Formula; System; Theory; Remark; Result
TiO2(110) (rutile, initially clean) + 7.8 HCl(ads) per nm²; lateral cell area of 1.15 nm²; r2SCAN+rVV10; "a rebuilt layer, which a real surface needn't reach; sensitive to the slab's thickness"; "mean Bader charge of added Cl bonded to 1 Ti -0.56 e; d(Cl-Ti), mean for added Cl bonded to 1 Ti 2.302 angstrom"
initially clean Si(100)-p(2×2) with buckled dimers after adsorption of 10.2 H atoms per nm²; lateral cell area of 1.18 nm²; r2SCAN+rVV10; a rebuilt layer, which a real surface needn't reach; "mean Bader charge of added H bonded to 1 Si -0.67 e; d(H-Si), mean for added H bonded to 1 Si 1.491 angstrom"
H/RuAl(110) with 4.0 H atoms nm⁻² adsorbed on the originally clean surface; lateral cell area of 1.00 nm²; r2SCAN+rVV10; r2SCAN+rVV10's magnetism here may be an artefact; "mean Bader charge of added H bonded to 2 Ru -0.41 e; d(H-Ru), mean for added H bonded to 2 Ru 1.807 angstrom"
bare Al(111) following hydrogen adsorption, 29.0 × 10¹⁴ cm⁻² H added; lateral cell area of 0.83 nm²; r2SCAN+rVV10; a rebuilt layer, which a real surface needn't reach; "average Bader partial charge on added H with 2-fold Al coordination and at least one bonded Al more than 0.6 Å above it -0.82 e; average d(H–Al) (added H bound to 2 Al, one or more of which sit over 0.6 Å above it) 1.751 angstrom"